Q: What does r2SCAN meta-GGA give for Li2CaRu3P3 (space group P4/nmm, #129)?
A: The E_form is -0.9 eV/atom.

Q: What does HSEsol give for ZnInGaSe4 (space group I-4, #82)?
A: The E_form is -0.7 eV/atom.

Task: estimate the r2SCAN meta-GGA result for Ac2AuAl (space group Fm-3m, #225).
Answer: E_form -0.5 eV/atom

Q: What does r2SCAN meta-GGA give for NiHfN2 (space group P4/mmm, #123)?
A: The E_form is -1.0 eV/atom.

Q: What does r2SCAN+rVV10 give for BaPb2Cl6 (space group P-6)?
A: The E_form is -2.0 eV/atom.

Task: estimate the r2SCAN meta-GGA result for MgNiP (space group P-6m2).
Answer: E_form -0.6 eV/atom

Task: estimate the r2SCAN meta-GGA result for OsPS (space group P21/c, #14).
Answer: E_form -0.6 eV/atom

Q: What does r2SCAN+rVV10 give for ReBr4 (space group Cmmm, #65)?
A: The E_form is -0.3 eV/atom.

Task: estimate the r2SCAN+rVV10 result for layered LiCrO2 (space group R-3m).
Answer: E_form -2.5 eV/atom

Task: estimate the DFT (PBE) result for CaSO4 (space group Cmcm, #63) (spin-unpolarized).
Answer: E_form -2.2 eV/atom
In the lab, CaSO4 (orthorhombic, Cmcm) shows a formation enthalpy of -1434.1 kJ/mol (298 K).

Q: What does r2SCAN+U give for Tl7Ni2F11 (space group I4/mmm, #139)?
A: The E_form is -2.0 eV/atom.

Task: estimate the r2SCAN meta-GGA result for La2IrPtAs2 (space group P-3m1, #164).
Answer: E_form -1.3 eV/atom